According to PBEsol, a (110) slab of GaNiSc2 (No. 123) (9.1 Å thick film) has a surface energy of 1.44 J/m2.
At the MEAM (force field) level, a (311) slab of L12 Ni3Pt (5.4 Å thick film) shows a surface energy of 2.04 J/m2.
According to HISS, a (10-10) slab of beta-O3Te (4.3 Å thick film) (remark: doubtful: it includes the strain energy of another functional's geometry) has a surface energy of 0.86 J/m2.
At the r²SCAN+rVV10 level, a (001) slab of F8Ni2Pt (No. 12) (12.5 Å thick film) (remark: not the ground state) shows a surface energy of 0.37 J/m2.
According to MACE-MPA-0 (machine-learned potential), a (100) slab of GeHfSe (No. 129) (14.7 Å thick film) has a surface energy of 1.16 J/m2.
According to AM05, a (001) slab of rocksalt SSr (17.9 Å thick film) (remark: doubtful: it includes the strain energy of another functional's geometry) has a surface energy of 0.43 J/m2.
At the r2SCAN level, a (110) slab of AlCuIrNb (No. 216) (4.3 Å thick film) shows a surface energy of 2.05 J/m2.
According to BLYP, a (001) slab of BiSTe (No. 12) (22.5 Å thick film) (remark: doubtful: it includes the strain energy of another functional's geometry) has a surface energy of 0.08 J/m2.